Simulation summary

1. monoclinic Li2MnSnS4 in Pc: r2SCAN Pugh's ratio B/G 2.36, compressional wave velocity 4.54 km s⁻¹, v_t 2.36 km s⁻¹, average speed of sound 2.64 km s⁻¹, Debye temp. 280 K, κ_min 0.65 W/(m K)
2. KMnNpTe3 in P21/m: r²SCAN+rVV10 absolute value of eQV_zz/h at the manganese nucleus 14.1 MHz, highest-frequency Mn NQR line 4.07 MHz
3. monoclinic MgIn5 in C2/m: r2SCAN Mg–In nearest-neighbor distance 3.16 Å, first-neighbor distance r(In–In) 3.24 Å
4. cubic Ti7WN8 in Fm-3m: HSE06 computed E_gap 0.00 eV
5. BaLaCl5 in C2/c: r²SCAN+rVV10 shifted to the HSE06 gap 589 nm refractive index for polarization 42° off the c-axis 1.84, refractive index for 589 nm light polarised parallel to the b-axis 1.88, refractive index at 589 nm in a direction 45° from the a axis 1.88
6. Pd5AuAs2 in Immm: r2SCAN cell volume per atom 16.5 Å3/atom
7. Ni2In3 in P-3m1: r2SCAN imaginary part of the dielectric constant due to interband transitions at 0.5 eV 24, imaginary part of the dielectric constant due to interband transitions at 0.75 eV 9.9, imaginary part of the dielectric constant due to interband transitions at 1 eV 18, imaginary part of the dielectric constant due to interband transitions at 1.25 eV 18, imaginary part of the dielectric constant due to interband transitions at 1.5 eV 20, imaginary part of the dielectric constant due to interband transitions at 2 eV 21
8. Y3Zr4 in P63/m: r2SCAN imaginary part of the dielectric constant due to interband transitions at 3 eV 13, imaginary part of the dielectric constant due to interband transitions at 5 eV 5.8
9. C24H38N6O4P2PdS4 in P-1: r²SCAN + spin-orbit coupling band gap E_g including spin-orbit coupling (r2SCAN) 2.33 eV
10. monoclinic Bi2Mo3O12 in P21/c: r²SCAN shifted to the HSE06 gap direct absorption onset at α = 1 μm⁻¹ 3.71 eV, computed E_onset − E_g 0.03 eV, direct absorption onset at α = 10 μm⁻¹ 4.00 eV, direct-transition absorption coefficient α(589 nm) 0.00 per μm, η_max of an ideal 0.5 μm thick solar cell (direct transitions only) 0.5 %
11. rhombohedral HfZr3V8 in R3m: r2SCAN principal EFG component V_zz at the Hf site 6.73 ×10²¹ V/m², Hf quadrupolar asymmetry parameter η_Q 0.29, absolute value of eQV_zz/h at the hafnium nucleus 548 MHz, highest-frequency Hf NQR line 117 MHz
12. Sc6SiSe5 in C2/m: r2SCAN elastic stiffness constant C46 17.2 GPa